First-principles data

- interstitial F in loosely packed, low-density amorphous InGaZnO4 (4.75 g/cm³), net charge -1, twofold-coordinated fluoride, F–Zn distances 1.96 and 2.29 Å: r²SCAN (remark: a learned potential made the glass) highest harmonic wavenumber of the defect's atoms, with the host held 335 cm-1, Bader charge of that F -0.81 e
- interstitial O in amorphous Ga-Zn oxide (Ga:Zn = 2:1), charge -2, as an oxide ion, with O bonded to Ga at 1.92 Å, Zn at 1.97 Å, Zn at 2.03 Å, Zn at 2.06 Å: r²SCAN (remark: a learned potential made the glass) highest harmonic wavenumber of the defect's atoms, with the host held 558 cm-1, Bader charge of that O -1.31 e
- chlorine substituting for oxygen in amorphous indium gallium zinc oxide (In:Ga:Zn = 5:1:3), charge +1, as a chloride ion, with Cl bonded to In at 2.49 Å, Zn at 2.66 Å, Zn at 2.79 Å, In at 2.79 Å, In at 2.84 Å: r²SCAN (remark: a learned potential made the glass) highest harmonic wavenumber of the defect's atoms, with the host held 261 cm-1, Bader charge of that Cl -0.64 e
- substitutional F on the O site in amorphous In-Ga-O (In:Ga = 2:1), q = +1, F present as a fluoride ion with F–Ga 1.98 Å, F–Ga 2.17 Å, F–In 2.33 Å: r²SCAN (remark: a learned potential made the glass) highest harmonic wavenumber of the defect's atoms, with the host held 358 cm-1, Bader charge of that F -0.80 e
- interstitial O in amorphous In-Ga-Zn oxide (In:Ga:Zn = 5:1:6), charge -2, as an oxide ion, with O bonded to Zn at 1.98 Å, Zn at 2.02 Å, In at 2.15 Å, In at 2.39 Å: r²SCAN (remark: a learned potential made the glass) highest harmonic wavenumber of the defect's atoms, with the host held 491 cm-1, Bader charge of that O -1.27 e